Within r2SCAN, AgLa2Y (P4/mmm) is found to have an energy of formation of -0.01 eV/atom.
Within r2SCAN, NaAlPH (P63mc) is found to have an energy of formation of -0.60 eV/atom.
Within TM, Ta2Si3C4Ge (I-4m2) is found to have an energy of formation of 0.24 eV/atom.
W3TaSi8 (P4/mmm) was studied in PET-OMAD-S (machine-learned potential), where its energy of formation equals -0.46 eV/atom.
Within PET-MAD-S 1.6 (machine-learned potential), LuPdSi (P63/mmc) is found to have an energy of formation of -0.96 eV/atom.
Within PET-MAD-S 1.6 (machine-learned potential), Sn2GeSe2S (Cm) (remark: doubtful: it relaxed to a cell whose proportions differ from the given one's by over 8%) is found to have an energy of formation of -0.33 eV/atom.
PtPbS (Pca21) was studied in r2SCAN, where its energy of formation equals -0.46 eV/atom.
Within vdW-DF3-opt2, Ca2MgS3 (P-3m1) is found to have an energy of formation of -2.11 eV/atom.